Computed values

The (001) surface of η-AuSn4 [Ccce] (13.3 Å film) was studied in DFT (PBE), where its mean distance to the nearest neighbour equals 2.841 Å, its distance between the film's outermost nuclei equals 12.26 Å and its shortest distance between two atoms equals 2.758 Å.
Within hybrid DFT (HSE06), a neutral Hf vacancy in a sheet of HfS2 (36-atom cell) is found to have a computed widest gap near the Fermi level of 1.058 eV and a largest spin moment on one atom of 0.363 μB.
Neutral antisite W on the Te sublattice in WMoSe3Te [#156] (24-atom cell, from the pure elements) was studied in MS2 (remark: doubtful: it includes the strain energy of another functional's geometry), where its formation energy equals 5.04 eV.
TiMoAl6 [#12] was studied in PET-OMat-S (machine-learned potential), where its bulk modulus equals 121 GPa.
Experiment gives LaScO3 (Pnma) a static permittivity of 30 (298 K). Within DFT (PBEsol), LaScO3 (lanthanum scandium oxide) [#12] is found to have a static dielectric constant of 13.1.
Within DFT (PBE), Ta5NbC6 [#47] is found to have a density of states within about 0.4 eV of the Fermi level of 0.313 states/eV per atom.
A neutral Re vacancy in WReO6 [P4/mmm] (32-atom cell) was studied in DFT (PBE), where its mean outward shift of the defect site's first shell of neighbours equals 0.061 Å and its largest shift of a host atom equals 0.224 Å.
In the lab, CuGaS2 (I-42d) shows a = 5.347, c = 10.474 Å (chalcopyrite, 298 K) and a density of 4.35 g/cm³ (chalcopyrite). Within DFT (PBE), chalcopyrite copper thiogallate [#122] is found to have a lattice constant a of 5.373 Å, a lattice constant c of 10.63 Å, a density of 4.270 g/cm³, a mean distance to the nearest neighbour of 2.316 Å and a shortest distance between two atoms of 2.314 Å.